{"formula": "Au8Sb", "sg": "I4/mmm", "case": "(110) face, 12.6 Å film", "xc": "DFT-r2SCAN", "electron work function [eV]": 4.98}
{"formula": "WCr2", "case": "(10-10) film, about 8 Å thick, with Mo for the outermost Cr", "xc": "DFT-HSE06", "electron work function [eV]": 4.47}
{"formula": "Zr2NbRh", "sg": "P4/mmm", "case": "(110) face, 4.7 Å film", "xc": "DFT-r2SCAN", "electron work function [eV]": 3.78}
{"formula": "FePt5", "sg": "P4/mmm", "case": "(110) face, 3.9 Å film", "xc": "DFT-r2SCAN", "remark": "doubtful", "electron work function [eV]": 5.49}
{"formula": "FePtNi", "sg": "C2", "case": "(100) face, 8.5 Å film", "xc": "HSE03", "electron work function [eV]": 4.72}
{"formula": "MgHfSb", "sg": "P4/nmm", "case": "(001) face, 22.0 Å film", "xc": "PBEsol+SOC", "electron work function [eV]": 3.82}
{"formula": "Zr3O2", "sg": "R-3c", "case": "(10-11) face, 6.9 Å film", "xc": "MS-PBEl", "electron work function [eV]": 2.76}
{"formula": "FePd2Zn", "case": "(110) film, about 8 Å thick, with Ag for the outermost Zn", "xc": "DFT-HSE06", "electron work function [eV]": 4.36}
{"formula": "zirconium(IV) telluride", "sg": "C2/m", "case": "(001) face, 14.5 Å film", "xc": "DFT-r2SCAN", "electron work function [eV]": 4.89}
{"formula": "La3NiSn", "sg": "P6_3/mmc", "case": "(10-10) face, 12.8 Å film", "xc": "DFT-HSE06", "electron work function [eV]": 3.01}
{"formula": "Pt2Cu", "sg": "Pnma", "case": "(100) face, 7.6 Å film", "xc": "DFT-HSE06", "electron work function [eV]": 5.36}
{"formula": "FeIr2Pd", "sg": "R-3m", "case": "(11-20) face, 8.1 Å film", "xc": "DFT-HSE06", "remark": "doubtful", "electron work function [eV]": 4.56}